Simulation summary

BaSrZrS4 (No. 107); HSE; computed VBM–CBM gap: 1.3 eV
HfSn4S4Se6 (No. 156), +1% biaxial strain in the (0001) plane; GW (G0W0 from PBE); computed VBM–CBM gap: 1.2 eV
C4H5IN2O (No. 2); HSE06+D3; computed VBM–CBM gap: 4.7 eV
tetragonal zircon bismuth vanadate, +2.25% uniaxial strain along [001]; GGA-PBEsol; computed VBM–CBM gap: 2.5 eV
Hf2NiAl3 (No. 166); HSE; computed VBM–CBM gap: 0.0 eV
NiAuSn6 (No. 148); rSCAN; computed VBM–CBM gap: 0.0 eV
Ca2PdAu3In2 (No. 156), at 2 GPa; rMGGAC; computed VBM–CBM gap: 0.0 eV
SmNiO3 (Pm-3m), started as Pm-3m; LDA; computed VBM–CBM gap: 0.0 eV
Sn2BiNbO6 (No. 146), +4.5% uniaxial strain along [11-20]; AK13; computed VBM–CBM gap: 2.5 eV
PbGe2Se3 (No. 11); r²SCAN; computed VBM–CBM gap: 0.0 eV
Pt4CoNi (P4/nmm), +4.5% shear strain between [110] and [001]; PBEsol+DMFT; computed VBM–CBM gap: 0.0 eV
SrMg5Ga2 (No. 71); GGA-PBEsol; computed VBM–CBM gap: 0.0 eV
Sc2Ir3Pb2 (No. 160), on the lattice of Sc2Ir3Sn2; optB88-vdW; computed VBM–CBM gap: 0.0 eV
TaIr (No. 63); LDA; computed VBM–CBM gap: 0.0 eV
Y2ZrO2 (No. 139); MS1; computed VBM–CBM gap: 0.0 eV
potassium pentaselenide (No. 12), at 1 GPa; r²SCAN; computed VBM–CBM gap: 0.9 eV
PdAuAg2Si6 (P2); SCAN; computed VBM–CBM gap: 0.0 eV
V6C3B (No. 146); HSE; computed VBM–CBM gap: 0.0 eV
TiMnO4 (P21/c); GGA-PBEsol; computed VBM–CBM gap: 0.5 eV
Pt5ZnSi (No. 123); HISS+SOC; computed VBM–CBM gap: 0.0 eV
FeZn2Al6 (P-62m), +0.5% biaxial strain in the (0001) plane; r²SCAN; computed VBM–CBM gap: 0.0 eV
MoCo3Si5 (No. 156), on the lattice of MoPt3Si5; mBEEF; computed VBM–CBM gap: 0.0 eV
Mn2OsSi (No. 216); PBEsol+SOC; computed VBM–CBM gap: 0.0 eV
BaRuN3 (Cmcm); HSE; computed VBM–CBM gap: 0.0 eV